Computed values

According to r²SCAN+rVV10, the reaction [C4H9S]* + HfI4 → I* + [C4H9S]HfI3 at a full inhibitor layer of butanethiol (bound by BuSH → C4H9S* + ½ H2; 5.7 per nm²) on bare Ru(0001) (1.57 nm² cell) (remark: an inhibitor lifts off the surface, over an unknown barrier; includes a rearrangement of the surface) has an interatomic distance between the reacting hafnium and sulfur atoms at the transition state of 2.34 Å, an interatomic distance between the reacting hafnium and iodine atoms at the transition state of 4.02 Å and an interatomic distance between the reacting iodine and ruthenium atoms at the transition state of 3.53 Å.